First-principles data

monoclinic hafnium oxide (space group P2$_{1}$/c), $\mathrm{F_{i}}$-$\mathrm{Lu_{Hf}}$, charge -2, atom: F with 2 Hf at 2.18 to 2.26 Å, 7 O at 2.31 to 2.79 Å and 1 Lu at 2.44 Å, part of the defect by r²SCAN ΔSCF (remark: such values missed their lab check, which had only other elements) → F 1s XPS chemical shift vs. F on the O site (q = +1) -2.35 eV, initial-state contribution to the F 1s core-level shift relative to substitutional F on the O site in charge state +1 -2.19 eV, final-state component of the F 1s CLS (vs. F_O with q = +1) -0.16 eV